First-principles data

Formula, Symmetry, Case, Theory, Remark, Result
ScAuSn, No. 187, -, revTPSS, doubtful: it includes the strain energy of another functional's geometry, formation enthalpy -0.68 eV per atom
Zn3Cd3SSe5, P3m1, -, DFT (r2SCAN), -, volume 25.2 Å^3/atom
CuSiF6, R-3, -, PET-OMat-S (machine-learned potential), without LO-TO splitting, highest optical phonon frequency at Γ 659 1/cm
Na2VS2F, No. 12, +1.12% [010]/[100] shear strain, hybrid DFT (HSE06), -, strain energy Es 0.248 meV atom⁻¹; shearing stress (τ) 0.431 GPa
Y2PdCu3Ga4, No. 115, -, HSE12s, -, DOS within ~0.2 eV of EF 0.400 states/eV per atom
RhSn, No. 62, biaxially strained by +2.4% in the (100) plane, TM, -, DOS within ~0.2 eV of EF 0.416 states/eV per atom
Ru2RhNi2Co5, No. 166, -, SevenNet-l3i5 (machine-learned potential), -, volume 11.8 Å^3/atom
zircon-type LuVO4, I41/amd, -, DFT (r2SCAN), -, C33 328.4 GPa; C44 49.99 GPa; Poisson's ratio (Hill) 0.332; vL (polycrystal) 6.019 km s⁻¹; isotropic aggregate VS 3.016 km s⁻¹; Debye temperature from elastic constants 430.1 K
UCoP2, P4/nmm, +2% uniaxial strain along [001], DFT-PBEsol, -, DOS within ~0.2 eV of EF 1.621 states/eV per atom; degree of spin polarisation around EF 53.13 %; maximum atom-resolved spin moment 1.350 Bohr magnetons; strain energy Es 1.603 meV atom⁻¹; uniaxial normal stress (compression negative) 1.804 GPa
BaSr2AlO4F, No. 140, biaxially strained by -2.4% in the (110) plane, PBEsol+D3(BJ), -, harmonic mean of the directional hole effective masses 1.737 m_0
SrMg2La, No. 225, -, WC, -, DOS within ~0.2 eV of EF 1.079 states/eV per atom; avg. Fermi velocity vF 3.006 10⁵ m/s; shear modulus (VRH average) 17.82 GPa; E_VRH 44.29 GPa; C11 40.14 GPa; C12 22.93 GPa
Ba2TiOS3, No. 71, -, DFT (r2SCAN), -, volume 22.6 Å^3/atom